First-principles data

## Ni4MoO5 in I4/m, tetragonal
r2SCAN+U results
maximum atomic magnetic moment μ_max: 1.77 μ_B
magnetisation μ0M: 0.00 T
magnitude of the spin polarization at the Fermi level: 0.00 %
energy change from FM to the most stable non-FM ordering: -8 meV per magnetic atom

## SiP in P42/m, carriers: holes
PBEsol, with HSE06's band energies results
hole mobility along the highest-mobility axis (full matrix elements): 53 cm²/(V s)
μh ⊥ c (tetragonal, trigonal or hexagonal): 53 cm²/(V s)
mobility of holes in the c direction for tetragonal, trigonal or hexagonal symmetry: 9 cm²/(V s)
weighted hole mobility μ(m*_DOS/me)^(3/2): 63 cm²/(V s)
hole transport relaxation time τh: 22 fs
thermopower magnitude at a hole density of 10¹⁸ cm⁻³ from the same model: 460 μV/K

## Li2MgCrRe2B6P12 in Cmc21, orthorhombic
Boltzmann equation in r2SCAN results
coherence fraction κC/(κP + κC) at 300 K from r2SCAN BTE calculations: 6.83 %
maximum-to-minimum directional phonon thermal conductivity ratio at 300 K from the r²SCAN functional: 5.9
smallest principal value of the lattice thermal conductivity tensor at 300 K calculated with the r²SCAN functional: 1.76 W m-1 K-1
mean phonon Γ/ω (r2SCAN, 300 K): 0.6 %
orientation-averaged phonon thermal conductivity at 300 K from r²SCAN Boltzmann transport calculations: 7.38 W m-1 K-1

## Pt2Ga2O7 in P2/m, monoclinic
r²SCAN results
density ρ: 8.77 g/cc
E_hull (compound itself excluded from the hull): 10 meV/atom
cohesive energy (E_coh): 4.64 eV/atom

## LiAlSiTe4 in I-4, tetragonal
r²SCAN results
E_form: -0.52 eV/atom

## Ta5GaSn2 in I4/mcm, tetragonal, (101) slab
r²SCAN results
vacuum work function: 4.37 eV

## ZrNi2BeBC in I4mm, tetragonal
r²SCAN results
cell volume per atom: 10.7 Å³ per atom

## monazite-type NdVO4
r²SCAN results
density ρ: 5.37 g/cc
E_hull (compound itself excluded from the hull): 32 meV/atom